Task: estimate the Boltzmann equation in r2SCAN result for Hf3PtC (Cmcm) (remark: without scattering by electrons; metallic, and in good metals electrons carry most of the heat; the lattice part leaves out scattering by electrons, so may be too high).
Answer: max-to-min anisotropy ratio of the phonon thermal conductivity at 300 K from r²SCAN BTE calculations 1.68, smallest principal value of the lattice thermal conductivity tensor at 300 K from the Boltzmann transport equation with r²SCAN 4.76 W m-1 K-1 and r2SCAN direction-averaged lattice thermal conductivity κ_L at 300 K 6.42 W m-1 K-1

Task: estimate the Boltzmann equation in r2SCAN result for magnesiochromite (MgCr₂O₄) (remark: without scattering by spins).
Answer: max-to-min anisotropy ratio of the phonon thermal conductivity at 300 K from r²SCAN BTE calculations 1.00, smallest principal value of the lattice thermal conductivity tensor at 300 K from the Boltzmann transport equation with r²SCAN 55.05 W m-1 K-1 and r2SCAN direction-averaged lattice thermal conductivity κ_L at 300 K 55.05 W m-1 K-1